Computed values

Task: estimate the AM05 result for hexagonal AuInBi (space group P63mc).
Answer: formation energy -0.07 eV/atom

Q: What does PET-OMAD-S (machine-learned potential) give for tetragonal Ti2MoAl (space group P42/mmc)?
A: The formation energy is -0.24 eV/atom.

Q: What does vdW-DF2 give for rhombohedral TaWTiC3 (space group R3)?
A: The formation energy is -0.15 eV/atom.

Q: What does PET-MAD-S 1.6 (machine-learned potential) give for tetragonal ordered Mo0.5W1.5Ta (space group P4/mmm)?
A: The formation energy is -0.06 eV/atom.

Task: estimate the PET-OMat-S+D3(BJ) (machine-learned potential) result for Hg4STe2Se (space group Cm).
Answer: formation energy -0.11 eV/atom

Task: estimate the DFT (LDA) result for monoclinic InAl2GaO6 (space group Cm) (remark: doubtful: it includes the strain energy of another functional's geometry).
Answer: formation energy -2.61 eV/atom

Task: estimate the optB86b-vdW result for rhombohedral In3B2NAs4 (space group R3m) (remark: doubtful: it includes the strain energy of another functional's geometry).
Answer: formation energy 0.24 eV/atom

Q: What does PET-OMAD-S (machine-learned potential) give for Ga2AlB2P5 (space group R3m)?
A: The formation energy is -0.22 eV/atom.